{"formula": "ordered PbSe₀.₈Te₀.₂", "sg": "C2/m, monoclinic", "case": "-0.75% axial strain in the [001] direction", "xc": "GFN1-xTB (tight binding)", "energy relative to the unstrained structure [meV per atom]": 0.238, "stress along the uniaxial loading direction (positive for tension) [GPa]": -0.373}
{"formula": "CuAlSn₂O₆", "sg": "R3, rhombohedral", "case": "at 8 GPa", "xc": "rigid-ion Morse (force field)", "remark": "without LO-TO splitting", "ω_max(Γ) [cm^-1]": 858}
{"formula": "Ir₂MgAl", "sg": "P4/mmm, tetragonal", "xc": "HSE03", "Θ_D (elastic) [K]": 417.7}
{"formula": "Y2ScInN4", "sg": "Pmmm", "xc": "HSE", "theoretical E_g (direct) [eV]": 1.768}
{"formula": "KNaSbH", "sg": "P3m1, trigonal", "xc": "vdW-DF2", "stiffness matrix element C13 [GPa]": 2.65, "stiffness matrix element C33 [GPa]": 25.02, "stiffness matrix element C44 [GPa]": 1.48, "Hill-averaged Poisson ratio": 0.335, "longitudinal wave velocity of the polycrystalline aggregate [km s⁻¹]": 2.841, "transverse acoustic velocity v_T in polycrystalline form [km s⁻¹]": 1.417}
{"formula": "Na₂AgTlCl₆", "sg": "R3, rhombohedral", "xc": "HISS", "remark": "doubtful", "direction-averaged hole mass m_h (harmonic mean) [m_0]": 1.308}
{"formula": "Mg2Ga3AlO8", "sg": "R3m", "xc": "GGA-PBEsol", "cell volume per atom [Å^3/atom]": 10.1}
{"formula": "ordered Hg₀.₅Zn₀.₅Se₀.₇₅Te₀.₂₅", "sg": "Cm, monoclinic", "xc": "r²SCAN", "minimum optical phonon frequency ω_min at the Γ point (imaginary modes negative) [cm^-1]": 20.14}
{"formula": "AgHgPS₄", "sg": "Pc, monoclinic", "xc": "PET-OMAD-S+D3(BJ) (machine-learned potential)", "bulk modulus B_0 [GPa]": 44}
{"formula": "CuRh₃", "sg": "P4/mmm, tetragonal", "xc": "DFT-LDA", "remark": "doubtful: it includes the strain energy of another functional's geometry", "formation enthalpy [eV per atom]": 0.06}
{"formula": "ScSi2TaO8", "sg": "I-4m2", "xc": "GGA-PBEsol", "average electron effective mass [m_0]": 1.66}
{"formula": "In₇PAs₆", "sg": "R3m, rhombohedral", "case": "-1% axial strain in the [11-20] direction", "xc": "r²SCAN", "energy relative to the unstrained structure [meV per atom]": 0.711, "stress along the uniaxial loading direction (positive for tension) [GPa]": -0.815}